NaTlCa2F8 (space group Pmmm) by r2SCAN → thallium 6s occupation number per atom 0.6, DOS-weighted average of E − E_VBM over occupied Tl 6s states -5.43 eV, thallium 6p occupation number per atom 0.5, DOS-weighted average of E − E_VBM over occupied Tl 6p states -3.46 eV, fluorine 2p occupation number per atom 5.7, DOS-weighted average of E − E_VBM over occupied F 2p states -1.96 eV
LuBiO3 (space group R-3) by r2SCAN → bismuth 6p occupation number per atom 1.4, DOS-weighted average of E − E_VBM over occupied Bi 6p states -3.82 eV, oxygen 2p occupation number per atom 5.0, DOS-weighted average of E − E_VBM over occupied O 2p states -2.51 eV
RhIr2Te6 (space group C2/m) by r2SCAN → rhodium 4d occupation number per atom 8.3, occupied Rh 4d band center relative to the Fermi level -3.24 eV, iridium 5d occupation number per atom 8.0, occupied Ir 5d band center relative to the Fermi level -3.21 eV, tellurium 5s occupation number per atom 1.8, occupied Te 5s band center relative to the Fermi level -12.16 eV
Ag2HfF7 (space group C2/c) by r2SCAN → silver 4d occupation number per atom 9.6, DOS-weighted average of E − E_VBM over occupied Ag 4d states -1.56 eV, hafnium 5d occupation number per atom 1.4, DOS-weighted average of E − E_VBM over occupied Hf 5d states -4.78 eV, fluorine 2p occupation number per atom 5.6, DOS-weighted average of E − E_VBM over occupied F 2p states -3.60 eV
Rb2UTe3O12 (space group R-3m) by r2SCAN → rubidium 4p occupation number per atom 6.0, occupied Rb 4p band center relative to the Fermi level -11.43 eV, uranium 6d occupation number per atom 1.5, occupied U 6d band center relative to the Fermi level -5.48 eV, uranium 5f occupation number per atom 2.6, occupied U 5f band center relative to the Fermi level -2.42 eV
CaLa2YFe (space group P4/mmm) by r2SCAN → lanthanum 5d occupation number per atom 2.5, occupied La 5d band center relative to the Fermi level -1.35 eV, lanthanum 4f occupation number per atom 0.2, occupied La 4f band center relative to the Fermi level -0.97 eV, yttrium 4d occupation number per atom 1.9, occupied Y 4d band center relative to the Fermi level -1.17 eV
VMo7 (space group P4/mmm) by r2SCAN → vanadium 3d occupation number per atom 3.8, occupied V 3d band center relative to the Fermi level -1.92 eV, molybdenum 4d occupation number per atom 5.2, occupied Mo 4d band center relative to the Fermi level -2.81 eV
GaRh2Se4 (space group Fd-3m) by r2SCAN → gallium 4s occupation number per atom 1.3, occupied Ga 4s band center relative to the Fermi level -6.29 eV, gallium 4p occupation number per atom 1.6, rhodium 4d occupation number per atom 8.0, occupied Rh 4d band center relative to the Fermi level -2.97 eV, selenium 4p occupation number per atom 4.3
Cs3LaP2S8 (space group P21) by r2SCAN+rVV10 → sulfur 3p occupation number per atom 4.7, DOS-weighted average of E − E_VBM over occupied S 3p states -2.12 eV
Nb6C2N (space group P-3m1) by r2SCAN → niobium 4d occupation number per atom 4.0, occupied Nb 4d band center relative to the Fermi level -2.76 eV, carbon 2p occupation number per atom 3.2, occupied C 2p band center relative to the Fermi level -4.48 eV, nitrogen 2p occupation number per atom 4.0, occupied N 2p band center relative to the Fermi level -5.90 eV
Rb3ScTh2Te6 (space group C2/m) by r2SCAN+rVV10 → rubidium 4p occupation number per atom 6.0, occupied Rb 4p band center relative to the Fermi level -12.94 eV, scandium 3d occupation number per atom 1.7, occupied Sc 3d band center relative to the Fermi level -2.77 eV, thorium 6d occupation number per atom 2.7, thorium 5f occupation number per atom 0.5
YAlTiO5 (space group Pbam) by r2SCAN → yttrium 4d occupation number per atom 1.1, DOS-weighted average of E − E_VBM over occupied Y 4d states -2.48 eV, aluminum 3p occupation number per atom 0.6, DOS-weighted average of E − E_VBM over occupied Al 3p states -3.49 eV, titanium 3d occupation number per atom 2.0, DOS-weighted average of E − E_VBM over occupied Ti 3d states -3.00 eV
Ir3Si7 (space group Im-3m) by r2SCAN → iridium 5d occupation number per atom 8.0, DOS-weighted average of E − E_VBM over occupied Ir 5d states -4.79 eV, silicon 3p occupation number per atom 2.7, DOS-weighted average of E − E_VBM over occupied Si 3p states -4.79 eV
GdAlO3 perovskite (space group Pnma) by r2SCAN → gadolinium 5d occupation number per atom 1.2, DOS-weighted average of E − E_VBM over occupied Gd 5d states -2.57 eV, gadolinium 4f occupation number per atom 7.1, DOS-weighted average of E − E_VBM over occupied Gd 4f states -2.23 eV, aluminum 3p occupation number per atom 0.7, DOS-weighted average of E − E_VBM over occupied Al 3p states -3.74 eV
CaNiIO6 (space group P312) by r2SCAN → nickel 3d occupation number per atom 8.1, DOS-weighted average of E − E_VBM over occupied Ni 3d states -2.67 eV, iodine 5p occupation number per atom 1.4, DOS-weighted average of E − E_VBM over occupied I 5p states -7.25 eV, oxygen 2p occupation number per atom 5.0, DOS-weighted average of E − E_VBM over occupied O 2p states -3.62 eV
LaMgPd2Ga2 (space group P-3m1) by r2SCAN → lanthanum 5d occupation number per atom 2.0, occupied La 5d band center relative to the Fermi level -1.98 eV, lanthanum 4f occupation number per atom 0.1, occupied La 4f band center relative to the Fermi level -1.37 eV, palladium 4d occupation number per atom 9.3, occupied Pd 4d band center relative to the Fermi level -3.43 eV